When Pb2GeSSe5 [P3m1] (on the lattice of Sn2GeSSe5) is calculated with r²SCAN-L, the density of states within about 0.2 eV of the Fermi level is 0.291 states/eV per atom. We ran LDA on Cu3BiS4 [I-42m] (at the lattice parameters of Cu3SbS4) and found that its density of states within about 0.2 eV of the Fermi level is 0.568 states/eV per atom. When CuLi [Pm-3m] is calculated with HSE12s+SOC, the density of states within about 0.2 eV of the Fermi level is 0.258 states/eV per atom. When MnAu5 [P-62m] (applied [0001]–[1-100] shear of +4.5%) is calculated with MS-PBEl, the density of states within about 0.2 eV of the Fermi level is 0.348 states/eV per atom, the spin polarisation near the Fermi level is -18.13 % and the largest spin moment on one atom is 4.252 μB. When ZrV3Ru4 [P4/mmm] is calculated with OFR2, the density of states within about 0.2 eV of the Fermi level is 0.892 states/eV per atom, the spin polarisation near the Fermi level is 41.20 % and the largest spin moment on one atom is 1.438 μB. When TiMo [Amm2] is calculated with WC, the density of states within about 0.2 eV of the Fermi level is 1.153 states/eV per atom. We ran HSE06 on ordered CdS0.25Se0.25Te0.5 [R-3m] (pressurized to 1.5 GPa) and found that its density of states within about 0.2 eV of the Fermi level is 0.152 states/eV per atom. We ran HSE06 on InSc3Ag2 [P4/mmm] and found that its density of states within about 0.2 eV of the Fermi level is 0.497 states/eV per atom. We ran MS-PBEl on Hf4ZnO2S [P-6m2] and found that its density of states within about 0.2 eV of the Fermi level is 0.639 states/eV per atom. When In2SiBi2 [C2/m] is calculated with BLYP (remark: doubtful), the density of states within about 0.2 eV of the Fermi level is 0.491 states/eV per atom. We ran MS-B86bl on BaLiCuSi [R3m] (at the lattice parameters of BaPdCuSi) and found that its density of states within about 0.2 eV of the Fermi level is 0.396 states/eV per atom and its mean Fermi velocity is 4.726 10⁵ m/s. When Ge3C [R-3m] (+1.6% biaxial strain in the (0001) plane) is calculated with PBEsol, the density of states within about 0.2 eV of the Fermi level is 0.087 states/eV per atom, the energy relative to the unstrained cell is 5.315 meV/atom and the mean in-plane stress, positive in tension is 3.091 GPa.